First-principles data

GGA-PBEsol predicts that Ag3Al3Cu4 (P3m1) (+1.5% (0001) biaxial strain) has a DOS within ~0.2 eV of EF of 0.236 states/eV per atom and an average of the two in-plane principal stresses (tension taken as positive) of 2.503 GPa.